Computed values

Q: What does LDA on r2SCAN+rVV10 geometries give for Sn substituting for Zn at the 180° domain wall on (21-30) in wurtzite ZnO (kinked IDB*, kink spacing 2½ cells, migrating by kink motion, charge state +2, one defect per 89 Å² of wall) (remark: not checked against measurements; uncorrected for its images' field, which can attract the wall)?
A: The binding energy of the defect to the domain wall, positive for attraction is 0.309 eV and the magnitude of the defect energy difference between the two domains is 0.001 eV.

Task: estimate the r2SCAN on r2SCAN+rVV10 geometries result for Fe in place of Hf at the 180° domain wall on (010) in polar orthorhombic (Pca21) Hf0.5Zr0.5O2 (with the tetragonal pattern reversed and the polar layers in register, which is locally Pbca, cations ordered in planes that alternate along c, charge -1, defect at (0, 0, 0) of the non-polar parent's cell, one defect per 53 Å² of wall) (remark: not checked against measurements; uncorrected for its images' field, which can attract the wall).
Answer: binding energy of the defect to the domain wall, positive for attraction 0.004 eV and magnitude of the defect energy difference between the two domains 0.000 eV

Task: estimate the HSE06 on r2SCAN+rVV10 geometries result for V_O at the 180° (010) domain wall in orthorhombic Pca2_1 HfO2 (with the tetragonal pattern kept and the polar layers in register, at +1% biaxial strain across the polar axis, charge 0, defect at (0.25, 0.75, 0.25) of the non-polar parent's cell, 3-fold O site, one defect per 53 Å² of wall) (remark: not checked against measurements).
Answer: binding energy of the defect to the domain wall, positive for attraction 0.074 eV and magnitude of the defect energy difference between the two domains 0.000 eV

Q: What does r2SCAN+rVV10 give for Lu(Hf) substitutional point defect at the 180° domain wall with (010) wall plane in FE orthorhombic Pca2_1 Hf0.5Zr0.5O2 (Pbca-type DW (tetragonal-mode reversal, no polar-layer shift), alternating (001) cation planes, charge state -1, defect site (0, 0, 0) of the nonpolar parent, 53 Å² of DW per defect) (remark: not checked against measurements; uncorrected for its images' field, which can attract the wall)?
A: The binding energy of the defect to the domain wall, positive for attraction is 0.035 eV and the magnitude of the defect energy difference between the two domains is 0.000 eV.

Task: estimate the LDA on r2SCAN+rVV10 geometries result for wurtzite ZnO with Mg on an Zn site paired with a vacant O site at the 180° domain wall on (21-30) (IDB* domain wall, kink-to-kink distance 2½ cells, step carried by the kinks already present, charge 0, two-site defect at (0.333, 0.667, 0) and (-0.333, 0.333, 0) of the nonpolar parent unit cell, planar defect density of 1 per 89 Å² of wall) (remark: not checked against measurements).
Answer: binding energy of the defect to the domain wall, positive for attraction 0.190 eV and magnitude of the defect energy difference between the two domains 0.000 eV

Q: What does LDA on r2SCAN+rVV10 geometries give for Gd_Hf at the head-to-tail 90° (011) DW in o-Hf0.5Zr0.5O2 (Pca21) (a twin that exchanges b and c, by the operation (a,c,b), cations ordered in planes that alternate along a, charge -1, defect at (0, 0, 0) of the non-polar parent's cell, one defect per 75 Å² of wall) (remark: not checked against measurements; the periodic cell distorts the wall's potential step; the wall slides freely from some places; a deeper place may be missing; uncorrected for its images' field, which can attract the wall)?
A: The binding energy of the defect to the domain wall, positive for attraction is 0.080 eV.